{"formula": "CrFe4Pd", "sg": "#216", "xc": "r²SCAN", "magnetic polarization J [T]": 1.09, "spin polarization at the Fermi level [%]": -54}
{"formula": "Tl5Br4F", "sg": "#139", "xc": "HSE", "theoretical VBM–CBM gap [eV]": 2.46}
{"formula": "CaLa2YRh", "sg": "#123", "xc": "r²SCAN", "mean Bader atomic volume of calcium [Å³]": 24.9, "mean Bader atomic volume of lanthanum [Å³]": 37.4, "mean Bader atomic volume of yttrium [Å³]": 38.2, "mean Bader atomic volume of rhodium [Å³]": 39.9}
{"formula": "Ti4WRu5", "sg": "#123", "xc": "r²SCAN", "theoretical VBM–CBM gap [eV]": 0.00}
{"formula": "Mg3IrCu", "sg": "#63", "xc": "r²SCAN", "energy width ΔE of the hyperbolic window [eV]": 0.00, "average imaginary part of the interband relative permittivity (800–2500 nm)": 42}
{"formula": "K2LiEuCl6", "sg": "#225", "xc": "r²SCAN+rVV10", "average partial charge on potassium by Bader partitioning [e]": 0.90, "average partial charge on lithium by Bader partitioning [e]": 0.91, "average partial charge on europium by Bader partitioning [e]": 1.98, "average partial charge on chlorine by Bader partitioning [e]": -0.78}
{"formula": "Zr2Cr3Si4", "sg": "#14", "xc": "r²SCAN", "magnetization M [μB/atom]": 0.00}
{"formula": "Sr2GeTe4", "sg": "#40", "xc": "r²SCAN+rVV10", "average partial charge on strontium by Bader partitioning [e]": 1.49, "average partial charge on germanium by Bader partitioning [e]": 0.43, "average partial charge on tellurium by Bader partitioning [e]": -0.85}
{"formula": "Ca3Ge2P4", "sg": "#14", "xc": "r²SCAN", "energy spacing of the two uppermost valence bands [eV]": 0.19}
{"formula": "GaMoSbO6", "sg": "P42nm", "xc": "r²SCAN", "highest spin moment in any atom-centred sphere [Bohr magnetons]": 1.05, "energy of the lowest competing magnetic order relative to the lowest altermagnetic order [meV per magnetic atom]": -9.5}
{"formula": "AsTe3", "sg": "#65", "xc": "r²SCAN+rVV10", "elastic constant C44 [GPa]": 30.6, "elastic constant C55 [GPa]": 4.8, "elastic constant C66 [GPa]": 8.5}
{"formula": "Sr2AlSn3", "sg": "#8", "xc": "r²SCAN", "interband contribution to ε_2 at 3 eV": 16, "interband contribution to ε_2 at 5 eV": 4.6}
{"formula": "In4Sn3", "sg": "#166", "xc": "r²SCAN", "450 nm reflectance [%]": 88, "550 nm reflectance [%]": 87, "633 nm reflectance [%]": 86, "650 nm reflectance [%]": 86}
{"formula": "Cs2Mg(SCN)4·2H2O", "sg": "#15", "xc": "r²SCAN+rVV10", "average partial charge on cesium by Bader partitioning [e]": 0.86, "average partial charge on magnesium by Bader partitioning [e]": 1.78, "average partial charge on carbon by Bader partitioning [e]": 0.50, "average partial charge on oxygen by Bader partitioning [e]": -1.26, "average partial charge on nitrogen by Bader partitioning [e]": -1.50, "average partial charge on hydrogen by Bader partitioning [e]": 0.61}
{"formula": "Zr2SbSe6", "sg": "#12", "xc": "r²SCAN+rVV10", "bare intraband plasma frequency ħω_p [eV]": 1.64, "lowest principal unscreened plasma frequency [eV]": 0.79, "lowest plasmon frequency [eV]": 18.23, "solar absorptance α_s (opaque) [%]": 66, "light transmittance τ_v of a 10 nm layer [%]": 54, "energy width ΔE of the hyperbolic window [eV]": 0.05}
{"formula": "LaPdGe3", "sg": "#10", "xc": "r²SCAN", "NN Ge–Ge separation [Å]": 2.45, "minimum Pd–Ge interatomic distance [Å]": 2.46, "minimum La–Ge interatomic distance [Å]": 3.19}
{"formula": "Cs3ThPu2Te6", "sg": "#12", "xc": "r²SCAN+rVV10", "formation energy [eV/atom]": -1.48}
{"formula": "K3PmY2Se6", "sg": "C2/m", "xc": "r²SCAN+rVV10", "energy spacing of the two uppermost valence bands [eV]": 0.00}
{"formula": "KTl2UI6", "sg": "#146", "xc": "r²SCAN+U", "absolute local spin moment on U including SOC [Bohr magnetons]": 2.76, "spin contribution to the total magnetic moment with SOC [μB per formula unit]": 2.90}
{"formula": "Li2Pd(OH)6·2H2O", "sg": "#14", "xc": "r²SCAN+rVV10", "m_n* at 11° to the bc-plane normal [m_0]": 2.5, "m_e* (11° from [001]) [m_0]": 3.4, "m_e*[010] [m_0]": 4.2}
{"formula": "RbPt2S3", "sg": "#164", "xc": "r²SCAN+rVV10 shifted to the HSE06 gap", "theoretical E_onset − E_g [eV]": 0.07, "threshold energy for direct absorption of 10 per micrometer [eV]": 2.50, "direct absorption coefficient at 589 nm [per μm]": 0.00, "η_max of an ideal 0.5 μm thick solar cell (direct transitions only) [%]": 15.3}
{"formula": "Sc4AsTe2S", "sg": "#10", "xc": "r²SCAN", "bare intraband plasma frequency ħω_p [eV]": 3.16, "lowest principal unscreened plasma frequency [eV]": 2.04, "lowest plasmon frequency [eV]": 17.49, "solar absorptance α_s (opaque) [%]": 57, "light transmittance τ_v of a 10 nm layer [%]": 48, "energy width ΔE of the hyperbolic window [eV]": 0.51}
{"formula": "tavorite vanadium fluorophosphate", "xc": "GW (G0W0 from r²SCAN)", "theoretical VBM–CBM gap [eV]": 2.22}
{"formula": "Rh2NbSn", "sg": "I4/mmm", "xc": "r²SCAN", "real part of the relative permittivity at 633 nm": 12, "imaginary part of the dielectric function at 633 nm": 21}